Calculated properties

| crystal | symmetry | system | functional | remark | result |
|---|---|---|---|---|---|
| HfZrO4 | Pc | Y on Hf's site next to a vacancy of O, polar orthorhombic phase, Hf and Zr in alternate (001) planes, charge 0, spin 1/2, on the O site with 2 Hf and 1 Zr at a mean 2.11 Å, about C1 symmetry, nucleus: O with 2 Hf at 2.08 to 2.34 Å and 2 Zr at 2.17 to 2.22 Å, 2.22 Å from the atom with the most spin | r2SCAN on HSE06 geometries | in a test radical the isotropic part was over 25% off the all-electron value | ¹⁷O isotropic hyperfine coupling constant -15.7 MHz; ¹⁷O anisotropic hfi parameter (A∥ − a)/2 -4.76 MHz |
| Ta at the Σ7 (321)[-111] symmetric tilt grain boundary in fcc Cu | - | 1.05 solute atoms per nm² | r2SCAN | this method missed its lab check | solute segregation energy from its most stable site in bulk Cu to the most favourable segregation site (negative for exothermic segregation) -0.78 eV |